- rubidium magnesium thorium selenide Rb<sub>2</sub>MgThSe<sub>4</sub> (space group P2/m, monoclinic): DFT-PBEsol atomic volume 29.8 Å³/atom
- rock-salt LaO: DFT-PBEsol atomic volume 16.5 Å³/atom
- Rb<sub>2</sub>HfIBr<sub>5</sub> (space group I4mm, tetragonal), +2.25% [110]/[001] shear strain: r2SCAN0 calculated minimum direct band gap 4.719 eV
- Cd<sub>4</sub>SeTe<sub>3</sub> (space group Pm, monoclinic), (001) in-plane biaxial strain of -1.5%: bond-order (force field) atomic volume 31.8 Å³/atom